{"compound": "MoWO6", "space_group": "P4/n, no. 85", "system": "N_O defect (next to 1 Mo), doped with 4.17% nitrogen", "method": "DFT-PBEsol", "net magnetic moment of the simulation cell (spin only) [μB]": 1, "highest spin moment of any atom [μB]": 0.308}
{"compound": "(100)-oriented FeSr2O3Cl surface", "space_group": "P4/nmm, no. 129", "system": "film thickness 3.9 Å", "method": "DFT-PBEsol", "remark": "not the ground state", "E_vac − E_VBM [eV]": 4.5}
{"compound": "(0001)-oriented InC surface", "space_group": "P63/mmc, no. 194", "system": "film thickness 7.5 Å", "method": "DFT-r2SCAN", "WF [eV]": 4.5}
{"compound": "(110)-oriented AlBeB surface", "space_group": "F-43m, no. 216", "system": "film thickness 5.2 Å", "method": "DFT-PBEsol", "surface energy per unit area [J/m²]": 2.0}
{"compound": "PbBrCl", "system": "sheet", "method": "DFT-HSE06", "computed energy band gap [eV]": 3.8}
{"compound": "ReSTe", "space_group": "R3m, no. 160", "method": "DFT (LDA)", "computed energy band gap [eV]": 0.0}
{"compound": "alpha-Ti", "space_group": "P63/mmc", "system": "(0001) surface, 4.6 Å film", "method": "DFT-PBEsol", "surface energy per unit area [J/m²]": 2.1, "experimental value": "Ti (P63/mmc): mean surface energy 1.7 J/m²"}
{"compound": "Hf5C2N3", "space_group": "R-3m", "system": "Si substituting for C, 16.7% Si", "method": "DFT-PBE", "unit-cell parameter a [Å]": 3.283, "lattice parameter c [Å]": 40.04, "average distance from the dopant site to its 6 nearest neighbors [Å]": 2.476, "ΔV/V (per-atom volumes) [%]": 3.492}
{"compound": "zinc-blende GaP", "space_group": "F-43m", "system": "neutral P interstitial, 32-atom cell", "method": "LAK", "net magnetic moment of the simulation cell (spin only) [μB]": 0.996, "highest spin moment of any atom [μB]": 0.119}
{"compound": "keatite (SiO2)", "space_group": "P43212, no. 96", "system": "(001) face, film thickness 4.6 Å", "method": "DFT-PBEsol", "E_vac − E_VBM [eV]": 6.6, "experimental value": "SiO2 (amorphous): ionisation energy 9.4 eV"}
{"compound": "(010)-oriented PtIrGeSi surface", "space_group": "P21/m, no. 11", "system": "film thickness 7.2 Å", "method": "DFT-PBEsol", "WF [eV]": 4.8}
{"compound": "Ga3InAl2N6", "space_group": "P31m, no. 157", "method": "PET-MAD-S 1.6 (machine-learned potential)", "formation energy [eV/atom]": -0.9}
{"compound": "(010)-oriented TiSi surface", "space_group": "Cmmm, no. 65", "system": "film thickness 4.1 Å", "method": "DFT-PBEsol", "WF [eV]": 3.7}
{"compound": "Al2InGa3Sb6", "space_group": "Cm", "system": "(010) surface, 6.6 Å film", "method": "PET-MAD-S 1.6+D3(BJ) (machine-learned potential)", "surface energy per unit area [J/m²]": 0.7}
{"compound": "AlNbO4", "space_group": "Cmmm", "method": "DFT-PBE", "computed energy band gap [eV]": 1.4}
{"compound": "PtSnSe4", "space_group": "C2/m, no. 12", "system": "sheet, thickness of 2 layers", "method": "vdW-DF-cx", "computed energy band gap [eV]": 0.6}